We ran r2SCAN0 on Cd₃BeSe₂Te₂ (space group Pmm2) (using the BeZn₃Se₂Te₂ cell parameters) and found that its theoretical band gap is 3.01 eV.